First-principles data

Within DFT (r2SCAN), PbCd3SnTe5 (Cm) is found to have an average distance from Sn to its 6 nearest neighbors of 3.141 Å and an average distance from Cd to its 6 nearest neighbors of 3.085 Å.
Ti4TaAl5 (P2/m) was studied in r²SCAN+SOC, where its near-Fermi-level density of states (DOS, window half-width ≈ 0.2 eV) equals 0.712 states/eV per atom.
Mg2GeO4 (Fddd) was studied in DFT (PBEsol), where its formation enthalpy equals -2.3 eV per atom.
Within HSE06+D3(BJ), a sheet of HfZrS2Se2 (C2/m) (3 layers) is found to have a theoretical direct band gap of 1.485 eV and a harmonic mean of the directional hole effective masses of 0.230 m₀.
The (010) surface plane of RbSr2TaO5 (Immm) (film 12.5 angstroms in thickness) was studied in HSE12s, where its electron affinity (EA) equals 2.7 eV.
MgNi3 (P6_3/mmc) was studied in DFT (LDA), where its net magnetization equals 0.3 μ_B/atom.
Neutral Cu_i in InGa5Al2N8 (P3m1) (periodic cell with 48 atoms) was studied in DFT (r2SCAN), where its maximum atomic displacement in the host lattice equals 0.202 Å.
The (110) surface plane of ZrRhAs (F-43m) (film 6.4 angstroms in thickness) was studied in DFT (LDA) (remark: doubtful: it includes the strain energy of another functional's geometry), where its γ_surf equals 2.0 J m⁻².
The (110) surface plane of V3W (Fm-3m) (film 10.6 angstroms in thickness) was studied in DFT (PBEsol), where its near-Fermi-level density of states (DOS, window half-width ≈ 0.2 eV) equals 1.266 states/eV per atom.
Within r²SCAN+D3(BJ), a 2D form of CuNb2Se6 (C2/m) (1L nanosheet) is found to have a vacuum work function of 5.2 eV.
Within hybrid DFT (HSE06), NaLi3Cu2As2 (Pm) (remark: doubtful: it includes the strain energy of another functional's geometry) is found to have an E_mix (ref. Na2CuAs and Li2CuAs, both Cmcm) of 27.60 meV atom⁻¹.
Within BEEF-vdW, Ta_Mo in Ti2WMoTe8 (Pmm2) (site fraction 1/4) (remark: doubtful: it includes the strain energy of another functional's geometry) is found to have a substitution energy of -0.3 eV.
ordered AlP0.5As0.5 (R-3m) was studied in hybrid DFT (HSE06), where its near-Fermi-level density of states (DOS, window half-width ≈ 0.4 eV) equals 0.239 states/eV per atom.
Within AM05, the (11-20) surface of ScVO3 (R-3) (10.3 Å film) is found to have a net magnetization of 0.4 μ_B/atom.
Bi_Te in Li8N2Te (I4_1md) (site fraction 1/4) was studied in DD-r²SCANH (remark: doubtful), where its net magnetic moment of the simulation cell (spin only) equals 1 μB.
Within DFT (r2SCAN), Ta3Nb2Mo2P7 (P3m1) is found to have a lattice parameter along the a axis of 3.298 Å and a c-axis lattice parameter of 22.95 Å.
Neutral V_Ge in ordered Sn0.125Ge0.25Si0.625 (I-42m) (periodic cell with 32 atoms) was studied in DFT (LDA), where its theoretical occupied-unoccupied gap equals 0.000 eV.
Within DFT (PBEsol), the (100) surface plane of ordered Zr0.5Ti1.5Ge (I4mm) (film 5.6 angstroms in thickness) is found to have a near-Fermi-level density of states (DOS, window half-width ≈ 0.2 eV) of 1.441 states/eV per atom.
The (10-10) surface plane of La3Sb2S (P-3m1) (film 15.3 angstroms in thickness) was studied in DFT (PBEsol), where its vacuum work function equals 3.1 eV.
Within MACE-MPA-0 (machine-learned potential), AuAlS2 (C2/m) is found to have a bulk elastic modulus of 82 GPa.
Hg_Ga in InGa2AlP4 (P-42m) (site fraction 1/8) was studied in DFT (r2SCAN), where its lattice parameter along the a axis equals 5.593 Å, its c-axis lattice parameter equals 5.585 Å, its doped-site bond distance d_avg, averaged over the 4 nearest neighbours equals 2.533 Å and its change in average atomic volume equals 1.230 %.
Neutral In_Sb (site 1 of 6) in In3Ga4AsSb6 (Cm) (pure-element reservoirs, 42-atom supercell) was studied in SCAN+rVV10 (remark: doubtful: it includes the strain energy of another functional's geometry), where its ΔE_f equals 1.1 eV.
Ba substituting for K in K2LiAlH6 (Fm-3m) (1 in 8) was studied in LAK (remark: doubtful), where its substitution energy equals 0.5 eV.
N substituting for O (site 2 of 2) in Cs4O5At (I4) (1 in 15) was studied in DFT (r2SCAN), where its near-Fermi-level density of states (DOS, window half-width ≈ 0.4 eV) equals 0.239 states/eV per atom.
A thin (010)-oriented layer of NbW (approx. thickness: 11 Å, orientation: {100} (parent cubic basis)) was studied in DFT (r2SCAN), where its vacuum work function equals 3.9 eV.
Within hybrid DFT (HSE06), Cu2CdGeS2Te2 (C2) is found to have a theoretical widest DOS gap near the Fermi level E_F of 1.142 eV and a theoretical occupied-unoccupied gap of 1.142 eV.
A neutral Si vacancy (site 1 of 8) in HfTiNi2Si8 (P1) (36-atom cell, from the pure elements) was studied in hybrid DFT (HSE06) (remark: doubtful: it includes the strain energy of another functional's geometry), where its ΔE_f equals 0.7 eV.
Within MS-B86bl, Sb substituting for Mo in D019 MoCo3 (P63/mmc) (1 in 6) is found to have a near-Fermi-level density of states (DOS, window half-width ≈ 0.4 eV) of 0.707 states/eV per atom, a spin polarisation near the Fermi level of 4.47 %, a net magnetic moment of the simulation cell (spin only) of 9.463 μB and a largest local spin magnetic moment μ_spin of 0.680 μB.
Within r²SCAN+D3(BJ), Bi_Se (site 2 of 5) in Ti2Sn3Se10 (P-1) (site fraction 1/20) is found to have a substitution energy of 0.9 eV.
Within hybrid DFT (HSE06), Tl_Ga in MgIn9Ga2 (P4/mmm) (site fraction 1/4) (remark: doubtful: it includes the strain energy of another functional's geometry) is found to have a substitution energy of 0.0 eV.
The (001) surface plane of Ba8AuIn2 (C2/m) (film 7.6 angstroms in thickness) was studied in DFT (PBEsol), where its near-Fermi-level density of states (DOS, window half-width ≈ 0.2 eV) equals 1.150 states/eV per atom.
Ti3InS6 (R-3) was studied in MACE-MPA-0 (machine-learned potential), where its C44 equals 8.68 GPa, its Poisson's ratio ν_H in the Hill approximation equals 0.141, its longitudinal wave velocity of the polycrystalline aggregate equals 3.792 km/s, its aggregate shear-wave velocity V_S equals 2.450 km/s and its Debye temperature from elastic wave velocities equals 281.3 K.